First-principles data

Formula, Case, Functional, Remark, 0 K thermochemical threshold energy [eV]
the gas-phase dissociative electron attachment e⁻ + InMe(O2CH) → InMe + O2CH⁻, -, B2GP-PLYP-D3(BJ)//ωB97X-D3(BJ), not checked against measurements, -0.51
Hf(NCO)3⁻ formation through loss of neutral NCO in DEA to gaseous Hf(NCO)4, -, PBE0-D3(BJ)//ωB97X-D3(BJ), not checked against measurements, 4.20
the gas-phase dissociative ionization e⁻ + AlHEt2 → AlHEt + C2H5⁺ + 2 e⁻, -, B2GP-PLYP-D3(BJ)//ωB97X-D3(BJ), not checked against measurements, 11.26
gas-phase negative ion formation via e⁻ + MnO(OH) → Mn(OH)⁻ + O, -, ωB97M-V//ωB97X-D3(BJ), not checked against measurements; spin-contaminated, 3.04
electron-impact fragmentation of free [LiBr]2 into the LiBr⁺ cation and the LiBr⁻ anion, -, r²SCAN-D4//ωB97X-D3(BJ), not checked against measurements, 10.36
gas-phase dissociative electron attachment e⁻ + Ge(OMe) → Ge⁻ + OCH3, -, CCSD(T)//ωB97X-D3(BJ), not checked against measurements, 2.43
gas-phase dissociative ionization e⁻ + Ru(EtCp)(dmpd) → Ru(dmpd) + EtCp⁺ + 2 e⁻, "dmpd: 2,4-dimethylpentadienyl", B2GP-PLYP-D3(BJ)//ωB97X-D3(BJ), not checked against measurements; a ground state's spin is unsure, 13.61
"dissociative ionization of gaseous TiH2Cl by electron impact to give rearranged TiH2⁺, neutral Cl and 2 outgoing electrons", -, B2GP-PLYP-D3(BJ)//ωB97X-D3(BJ), not checked against measurements, 11.53
gas-phase negative ion formation via e⁻ + TaO2H → TaO2⁻ + H, -, r²SCAN-D4//ωB97X-D3(BJ), not checked against measurements, 1.02
gas-phase dissociative ionization e⁻ + TaCl(OMe) → TaCl + OCH3⁺ (rearranged) + 2 e⁻, -, r²SCAN-D4//ωB97X-D3(BJ), not checked against measurements; a ground state's spin is unsure, 13.00
the gas-phase dissociative ionization e⁻ + PFBr2 → PBr2⁺ + F + 2 e⁻, -, B2GP-PLYP-D3(BJ)//ωB97X-D3(BJ), not checked against measurements, 13.19
gas-phase dissociative electron attachment e⁻ + AlMe2(acac) → AlMe2⁻ + acac, acac: acetylacetonato, r²SCAN-D4//ωB97X-D3(BJ), not checked against measurements, 5.07
gas-phase dissociative ionization e⁻ + acac → CH3C(O)CHCO + CH3⁺ + 2 e⁻, parent molecule: the neutral radical of the acetylacetonato ligand, ωB97M-V//ωB97X-D3(BJ), not checked against measurements, 10.96
gas-phase dissociative electron attachment e⁻ + Co(allyl)(CO)2 → Co(CO)2⁻ + allyl, -, PBE0-D3(BJ)//ωB97X-D3(BJ), not checked against measurements; the double hybrid and the other functionals disagree; a ground state's spin is unsure, 1.56
gas-phase dissociative electron attachment e⁻ + BCl(OH)2 → BCl(OH)⁻ (as loosely held pieces) + OH, -, PBE0-D3(BJ)//ωB97X-D3(BJ), not checked against measurements, 4.37
gas-phase EI fragmentation pathway Nb(NH2)3 + e⁻ → [Nb(NH2)2]⁺ + NH2 + 2e⁻, -, PBE0-D3(BJ)//ωB97X-D3(BJ), not checked against measurements, 10.13
gas-phase dissociative electron attachment e⁻ + MoO2Cl(OMe) → MoO2Cl⁻ + OCH3, -, B2GP-PLYP-D3(BJ)//ωB97X-D3(BJ), not checked against measurements; a ground state's spin is unsure, 2.07
the gas-phase dissociative electron attachment e⁻ + Ti(NEtMe)3 → Ti(NEtMe)2⁻ + NEtMe, -, r²SCAN-D4//ωB97X-D3(BJ), not checked against measurements, 3.15
the gas-phase dissociative electron attachment e⁻ + BHEt2 → BEt2⁻ + H, -, CCSD(T)//ωB97X-D3(BJ), not checked against measurements, 4.04
the gas-phase dissociative electron attachment e⁻ + HfCl3(NHtBu) → HfCl2(NHtBu) + Cl⁻, -, ωB97M-V//ωB97X-D3(BJ), not checked against measurements, 1.76
gas-phase ion-pair formation e⁻ + RuMeF → RuF⁺ + CH3⁻ + e⁻, -, r²SCAN-D4//ωB97X-D3(BJ), not checked against measurements, 10.84
gas-phase ion-pair formation e⁻ + SiCpMe3 → SiMe3⁺ + Cp⁻ + e⁻, -, ωB97M-V//ωB97X-D3(BJ), not checked against measurements, 7.57
the gas-phase ion-pair formation e⁻ + RuF4 → RuF3⁺ + F⁻ + e⁻, -, CCSD(T)//ωB97X-D3(BJ), not checked against measurements; a ground state's spin is unsure, 10.85
gas-phase dissociative ionization e⁻ + GeMeBr2 → GeBr2⁺ + CH3 + 2 e⁻, -, PBE0-D3(BJ)//ωB97X-D3(BJ), not checked against measurements, 10.89
gas-phase dissociative electron attachment e⁻ + nacnac → CH3NC(CH3)CHC(CH3)N⁻ + CH3, "parent molecule: the neutral radical of the N,N'-dimethyl-2,4-pentanediiminato ligand", ωB97M-V//ωB97X-D3(BJ), not checked against measurements, 1.19
Sn(OH)2 + H⁻ channel of DEA to gaseous SnH(OH)2, -, ωB97M-V//ωB97X-D3(BJ), not checked against measurements, 0.15
gas-phase ion-pair formation e⁻ + HfCl3(OiPr) → HfCl2(OiPr)⁺ + Cl⁻ + e⁻, -, ωB97M-V//ωB97X-D3(BJ), not checked against measurements, 8.70
gas-phase dissociative ionization e⁻ + AlH(NEtMe2) → AlH + NEtMe2⁺ + 2 e⁻, -, ωB97M-V//ωB97X-D3(BJ), not checked against measurements, 8.29
the gas-phase dissociative ionization e⁻ + Ti(MeCp)I3 → TiI3 + MeCp⁺ + 2 e⁻, -, ωB97M-V//ωB97X-D3(BJ), not checked against measurements; the double hybrid and the other functionals disagree; a ground state's spin is unsure, 11.17
gas-phase dissociative electron attachment e⁻ + SiMe3(nBu) → SiMe3⁻ + nBu, -, r²SCAN-D4//ωB97X-D3(BJ), not checked against measurements, 2.77
gas-phase electron-impact dissociative ionization SeOCl2 + e⁻ → O⁺ + SeCl2 + 2e⁻, -, B2GP-PLYP-D3(BJ)//ωB97X-D3(BJ), not checked against measurements, 17.31
gas-phase electron-impact dissociative ionization e + GaCl2Br → GaClBr⁺ + Cl + 2e, -, B2GP-PLYP-D3(BJ)//ωB97X-D3(BJ), not checked against measurements, 11.99